Calculated properties

We ran ωB97M-V/SMD//B3LYP-D4 with no outer waters on the aqueous conversion of [Ge(H2PO4)(H2O)3]⁺ (seesaw, singlet, ligand bound by 1 phosphoryl O, protonated at phosphoryl O ×2) to [Ge(H3PO4)(OH)(H2O)]⁺ (trigonal pyramidal, singlet, ligand bound by 1 phosphoryl O, protonated at phosphoryl O ×3) (balanced by liquid water; ligand, in any protonation state: phosphate) (remark: not checked against measurements) and found that its standard Gibbs energy change at 25 °C is -4.0 kJ/mol.
We ran ωB97M-V/SMD//B3LYP-D4 with no outer waters on the aqueous conversion of [Cu(C10H13N2O8)]⁻ (distorted octahedral, doublet, ligand bound by 2 amine N and 4 carboxyl O, protonated at carboxyl O) to [Cu(C10H13N2O8)(H2O)]⁻ (square pyramidal, doublet, ligand bound by 2 amine N and 2 carboxyl O, protonated at carboxyl O) (balanced by liquid water; ligand, in any protonation state: ethylenediaminetetraacetate) (remark: not checked against measurements) and found that its standard Gibbs energy change at 25 °C is 15.2 kJ/mol.
We ran PBE0-D3(BJ)/SMD//B3LYP-D4 with no outer waters on the aqueous conversion of [RuO2(C4H4O6)(H2O)] (trigonal bipyramidal, triplet, ligand bound by 1 alcohol O and 1 carboxyl O, protonated at alcohol O and carboxyl O) to [RuO(C4H5O6)(OH)3] (square pyramidal, singlet, ligand bound by 1 alcohol O, protonated at alcohol O and carboxyl O ×2) (balanced by liquid water; ligand, in any protonation state: L-tartrate) (remark: not checked against measurements) and found that its standard Gibbs energy change at 25 °C is 19.6 kJ/mol.
When the aqueous conversion of [CuBr2(H2O)3] (square pyramidal, doublet) to [CuBr2(H2O)3] (trigonal bipyramidal, doublet) is calculated with ωB97M-V/SMD//B3LYP-D4 with 12 explicit outer waters and a learned potential's vibrations (remark: not checked against measurements; unsure by about 10 kJ/mol), the standard Gibbs energy change at 25 °C is 7.0 kJ/mol.
We ran LC-ωPBE-D3(BJ)/SMD//B3LYP-D4 with no outer waters on the aqueous conversion of [La(C6H6O7)(H2O)7]⁺ (capped square antiprismatic, singlet, ligand bound by 2 carboxyl O, protonated at alcohol O and carboxyl O) to [La(C6H6O7)(H2O)6]⁺ (dodecahedral, singlet, ligand bound by 2 carboxyl O, protonated at alcohol O and carboxyl O) (balanced by liquid water; ligand, in any protonation state: citrate) (remark: not checked against measurements) and found that its standard Gibbs energy change at 25 °C is -20.5 kJ/mol.
When the aqueous conversion of [Hf(C7H4O3)(H2O)6]²⁺ (square antiprismatic, singlet, ligand bound by 1 carboxyl O and 1 phenolic O) to [Hf(C7H5O3)(OH)(H2O)4]²⁺ (pentagonal bipyramidal, singlet, ligand bound by 1 carboxyl O and 1 phenolic O, protonated at carboxyl O) (balanced by liquid water; ligand, in any protonation state: salicylate) is calculated with PBE0-D3(BJ)/SMD//B3LYP-D4 with no outer waters (remark: not checked against measurements), the standard Gibbs energy change at 25 °C is -14.6 kJ/mol.
When the aqueous conversion of [Co(C3H4N2)2(OH)(H2O)2]⁺ (trigonal bipyramidal, quartet, ligand bound by 2 ring N, protonated at ring N ×2) to [Co(C3H4N2)2(OH)(H2O)]⁺ (tetrahedral, quartet, ligand bound by 2 ring N, protonated at ring N ×2) (balanced by liquid water; ligand, in any protonation state: imidazole) is calculated with ωB97M-V/SMD//B3LYP-D4 with no outer waters (remark: not checked against measurements), the standard Gibbs energy change at 25 °C is -6.5 kJ/mol.
We ran r²SCAN-D4/SMD//B3LYP-D4 with no outer waters on the aqueous conversion of [Ce(P2O7)(H2O)6]⁻ (square antiprismatic, doublet, ligand bound by 2 phosphoryl O) to [Ce(P2O7)(H2O)5]⁻ (dodecahedral, doublet, ligand bound by 3 phosphoryl O) (balanced by liquid water; ligand, in any protonation state: pyrophosphate) (remark: not checked against measurements; Ce's f orbital was held fixed, which can move it by several kJ/mol) and found that its standard Gibbs energy change at 25 °C is 12.0 kJ/mol.
We ran ωB97M-V/SMD//B3LYP-D4 with 12 explicit outer waters and a learned potential's vibrations on the aqueous conversion of [Bi(C6H4O2)(OH)(H2O)2] (square pyramidal, singlet, ligand bound by 2 phenolic O) to [Bi(C6H4O2)(OH)(H2O)] (seesaw, singlet, ligand bound by 2 phenolic O) (balanced by liquid water; ligand, in any protonation state: catecholate) (remark: not checked against measurements; unsure by about 10 kJ/mol) and found that its standard Gibbs energy change at 25 °C is 14.0 kJ/mol.
When the aqueous conversion of [Ce(H2P2O7)(H2O)7]⁺ (capped square antiprismatic, doublet, ligand bound by 2 phosphoryl O, protonated at phosphoryl O ×2) to [Ce(H2P2O7)(H2O)6]⁺ (square antiprismatic, doublet, ligand bound by 2 phosphoryl O, protonated at phosphoryl O ×2) (balanced by liquid water; ligand, in any protonation state: pyrophosphate) is calculated with PBE0-D3(BJ)/SMD//B3LYP-D4 with no outer waters (remark: not checked against measurements), the standard Gibbs energy change at 25 °C is -3.2 kJ/mol.
When the aqueous conversion of [Ga(C8H4O4)(H2O)4]⁺ (octahedral, singlet, ligand bound by 2 carboxyl O) to [Ga(C8H5O4)(OH)(H2O)3]⁺ (trigonal bipyramidal, singlet, ligand bound by 1 carboxyl O, protonated at carboxyl O) (balanced by liquid water; ligand, in any protonation state: phthalate) is calculated with r²SCAN-D4/SMD//B3LYP-D4 with no outer waters (remark: not checked against measurements), the standard Gibbs energy change at 25 °C is 8.8 kJ/mol.
When the aqueous conversion of [Fe(C7H4O3)(H2O)4]⁺ (octahedral, sextet, ligand bound by 1 carboxyl O and 1 phenolic O) to [Fe(C7H5O3)(OH)(H2O)4]⁺ (octahedral, sextet, ligand bound by 1 carboxyl O, protonated at phenolic O) (balanced by liquid water; ligand, in any protonation state: salicylate) is calculated with LC-ωPBE-D3(BJ)/SMD//B3LYP-D4 with no outer waters (remark: not checked against measurements), the standard Gibbs energy change at 25 °C is 16.7 kJ/mol.
When the aqueous conversion of [Fe(C6H6NO6)(H2O)2] (distorted octahedral, sextet, ligand bound by 1 amine N and 3 carboxyl O) to [Fe(C6H6NO6)(H2O)3] (capped octahedral, sextet, ligand bound by 1 amine N and 3 carboxyl O) (balanced by liquid water; ligand, in any protonation state: nitrilotriacetate) is calculated with r²SCAN-D4/SMD//B3LYP-D4 with no outer waters (remark: not checked against measurements), the standard Gibbs energy change at 25 °C is 3.4 kJ/mol.
We ran r²SCAN-D4/SMD//B3LYP-D4 with no outer waters on the aqueous conversion of [Hg(C2H4NO2)(OH)(H2O)] (distorted seesaw, singlet, ligand bound by 1 amine N and 1 carboxyl O) to [Hg(C2H4NO2)(OH)] (T-shaped, singlet, ligand bound by 1 amine N and 1 carboxyl O) (balanced by liquid water; ligand, in any protonation state: glycinate) (remark: not checked against measurements) and found that its standard Gibbs energy change at 25 °C is -2.0 kJ/mol.
When the aqueous conversion of [Zr(C4H5NO4)(OH)2(H2O)2] (distorted pentagonal bipyramidal, singlet, ligand bound by 1 amine N and 2 carboxyl O) to [Zr(C4H6NO4)(OH)3(H2O)2] (octahedral, singlet, ligand bound by 1 carboxyl O, protonated at amine N) (balanced by liquid water; ligand, in any protonation state: L-aspartate) is calculated with LC-ωPBE-D3(BJ)/SMD//B3LYP-D4 with no outer waters (remark: not checked against measurements), the standard Gibbs energy change at 25 °C is 19.1 kJ/mol.
When the aqueous conversion of [TaO(C2H4NO2)(OH)4]²⁻ (distorted octahedral, singlet, ligand bound by 1 amine N) to [TaO2(C2H4NO2)(OH)2]²⁻ (octahedral, singlet, ligand bound by 1 amine N and 1 carboxyl O) (balanced by liquid water; ligand, in any protonation state: glycinate) is calculated with PBE0-D3(BJ)/SMD//B3LYP-D4 with no outer waters (remark: not checked against measurements), the standard Gibbs energy change at 25 °C is 2.6 kJ/mol.
When the aqueous conversion of [Bi(C3H4N2)2(H2O)6]³⁺ (dodecahedral, singlet, ligand bound by 2 ring N, protonated at ring N ×2) to [Bi(C3H4N2)2(H2O)4]³⁺ (pentagonal pyramidal, singlet, ligand bound by 2 ring N, protonated at ring N ×2) (balanced by liquid water; ligand, in any protonation state: imidazole) is calculated with PBE0-D3(BJ)/SMD//B3LYP-D4 with no outer waters (remark: not checked against measurements), the standard Gibbs energy change at 25 °C is -2.6 kJ/mol.
We ran r²SCAN-D4/SMD//B3LYP-D4 with no outer waters on the aqueous conversion of [Hg(CH2N5)2(H2O)2] (distorted seesaw, singlet, ligand bound by 2 ring N) to [Hg(CH2N5)2(H2O)] (T-shaped, singlet, ligand bound by 2 ring N) (balanced by liquid water; ligand, in any protonation state: 5-aminotetrazolate) (remark: not checked against measurements) and found that its standard Gibbs energy change at 25 °C is 0.0 kJ/mol.
When the aqueous conversion of [Ge(C4H5O5)(OH)3] (tetrahedral, singlet, ligand bound by 1 alcohol O, protonated at carboxyl O ×2) to [Ge(C4H4O5)(OH)2(H2O)] (trigonal bipyramidal, singlet, ligand bound by 1 alcohol O and 1 carboxyl O, protonated at carboxyl O) (balanced by liquid water; ligand, in any protonation state: L-malate) is calculated with PBE0-D3(BJ)/SMD//B3LYP-D4 with no outer waters (remark: not checked against measurements), the standard Gibbs energy change at 25 °C is -10.5 kJ/mol.
When the aqueous conversion of [Au(C2H6NO)(H2O)2]²⁺ (square planar, singlet, ligand bound by 1 alcohol O and 1 amine N) to [Au(C2H7NO)(OH)(H2O)2]²⁺ (square planar, singlet, ligand bound by 1 amine N, protonated at alcohol O) (balanced by liquid water; ligand, in any protonation state: ethanolamine) is calculated with LC-ωPBE-D3(BJ)/SMD//B3LYP-D4 with no outer waters (remark: not checked against measurements), the standard Gibbs energy change at 25 °C is 11.6 kJ/mol.
When the aqueous conversion of [Sc(C6H5O2)(H2O)6]²⁺ (pentagonal bipyramidal, singlet, ligand bound by 1 phenolic O, protonated at phenolic O) to [Sc(C6H5O2)(H2O)5]²⁺ (octahedral, singlet, ligand bound by 1 phenolic O, protonated at phenolic O) (balanced by liquid water; ligand, in any protonation state: catecholate) is calculated with LC-ωPBE-D3(BJ)/SMD//B3LYP-D4 with no outer waters (remark: not checked against measurements), the standard Gibbs energy change at 25 °C is -15.2 kJ/mol.
We ran r²SCAN-D4/SMD//B3LYP-D4 with no outer waters on the aqueous conversion of [VO(C3H3O4)(C3H4O4)(OH)]⁺ (distorted octahedral, singlet, ligand bound by 4 carboxyl O, protonated at carboxyl O ×3) to [VO(C3H3O4)(C3H4O4)(OH)(H2O)2]⁺ (octahedral, singlet, ligand bound by 2 carboxyl O, protonated at carboxyl O ×3) (balanced by liquid water; ligand, in any protonation state: malonate) (remark: not checked against measurements) and found that its standard Gibbs energy change at 25 °C is 7.5 kJ/mol.
When the aqueous conversion of [TaOF2(OH)2(H2O)]⁻ (distorted octahedral, singlet) to [TaF2(OH)4]⁻ (octahedral, singlet) (balanced by liquid water) is calculated with r²SCAN-D4/SMD//B3LYP-D4 with no outer waters (remark: not checked against measurements), the standard Gibbs energy change at 25 °C is -0.4 kJ/mol.
We ran r²SCAN-D4/SMD//B3LYP-D4 with no outer waters on the aqueous conversion of [Sn(C3H2O4)(OH)3(H2O)]⁻ (distorted octahedral, singlet, ligand bound by 2 carboxyl O) to [Sn(C3H2O4)(OH)3(H2O)2]⁻ (octahedral, singlet, ligand bound by 1 carboxyl O) (balanced by liquid water; ligand, in any protonation state: malonate) (remark: not checked against measurements) and found that its standard Gibbs energy change at 25 °C is 23.5 kJ/mol.
We ran PBE0-D3(BJ)/SMD//B3LYP-D4 with no outer waters on the aqueous conversion of [Cr(C3H3O4)(H2O)4]²⁺ (octahedral, quartet, ligand bound by 2 carboxyl O, protonated at carboxyl O) to [Cr(C3H3O4)(H2O)5]²⁺ (octahedral, quartet, ligand bound by 1 carboxyl O, protonated at carboxyl O) (balanced by liquid water; ligand, in any protonation state: malonate) (remark: not checked against measurements) and found that its standard Gibbs energy change at 25 °C is -3.6 kJ/mol.
We ran PBE0-D3(BJ)/SMD//B3LYP-D4 with no outer waters on the aqueous conversion of [Ce(C8H4O4)(H2O)8]⁺ (tricapped trigonal prismatic, doublet, ligand bound by 1 carboxyl O) to [Ce(C8H4O4)(H2O)6]⁺ (square antiprismatic, doublet, ligand bound by 2 carboxyl O) (balanced by liquid water; ligand, in any protonation state: phthalate) (remark: not checked against measurements) and found that its standard Gibbs energy change at 25 °C is -16.7 kJ/mol.
We ran ωB97M-V/SMD//B3LYP-D4 with no outer waters on the aqueous conversion of [Cd(H2PO4)2(H2O)4] (octahedral, singlet, ligand bound by 2 phosphoryl O, protonated at phosphoryl O ×4) to [Cd(H2PO4)2(H2O)3] (trigonal bipyramidal, singlet, ligand bound by 2 phosphoryl O, protonated at phosphoryl O ×4) (balanced by liquid water; ligand, in any protonation state: phosphate) (remark: not checked against measurements) and found that its standard Gibbs energy change at 25 °C is 9.3 kJ/mol.
We ran LC-ωPBE-D3(BJ)/SMD//B3LYP-D4 with no outer waters on the aqueous conversion of [MoO(C6H4O2)(C6H5O2)2] (distorted octahedral, singlet, ligand bound by 4 phenolic O and 1 phenolic OH, protonated at coordinated phenolic O and phenolic O) to [MoO2(C6H5O2)2(C6H6O2)] (octahedral, singlet, ligand bound by 2 phenolic O and 2 phenolic OH, protonated at coordinated phenolic O ×2 and phenolic O ×2) (balanced by liquid water; ligand, in any protonation state: catecholate) (remark: not checked against measurements) and found that its standard Gibbs energy change at 25 °C is 5.9 kJ/mol.
When the aqueous conversion of [WO2(C6H5O)(OH)2]⁻ (trigonal bipyramidal, singlet, ligand bound by 1 phenolic O) to [WO2(C6H5O)(OH)2(H2O)]⁻ (octahedral, singlet, ligand bound by 1 phenolic O) (balanced by liquid water; ligand, in any protonation state: phenolate) is calculated with ωB97M-V/SMD//B3LYP-D4 with 12 explicit outer waters and a learned potential's vibrations (remark: not checked against measurements; unsure by about 10 kJ/mol), the standard Gibbs energy change at 25 °C is 13.0 kJ/mol.
When the aqueous conversion of [TiO(C2H6O2)(H2O)3]²⁺ (distorted octahedral, singlet, ligand bound by 2 alcohol OH, protonated at coordinated alcohol O ×2) to [TiO(C2H6O2)(H2O)4]²⁺ (octahedral, singlet, ligand bound by 1 alcohol OH, protonated at alcohol O and coordinated alcohol O) (balanced by liquid water; ligand, in any protonation state: ethylene glycol) is calculated with r²SCAN-D4/SMD//B3LYP-D4 with no outer waters (remark: not checked against measurements), the standard Gibbs energy change at 25 °C is 10.4 kJ/mol.
When the aqueous conversion of [CuF4(H2O)2]⁻ (octahedral, triplet) to [CuF4]⁻ (square planar, singlet) (balanced with H2O(l)) is calculated with PBE0-D3(BJ)/SMD//B3LYP-D4 with no outer waters (remark: not checked against measurements), the standard Gibbs energy change at 25 °C is -10.0 kJ/mol.
When the aqueous conversion of [Ba(C6H5O7)(H2O)5]⁻ (distorted dodecahedral, singlet, ligand bound by 1 alcohol OH and 2 carboxyl O, protonated at coordinated alcohol O) to [Ba(C6H5O7)(H2O)4]⁻ (capped trigonal prismatic, singlet, ligand bound by 1 alcohol OH and 2 carboxyl O, protonated at coordinated alcohol O) (balanced by liquid water; ligand, in any protonation state: citrate) is calculated with PBE0-D3(BJ)/SMD//B3LYP-D4 with no outer waters (remark: not checked against measurements), the standard Gibbs energy change at 25 °C is 3.3 kJ/mol.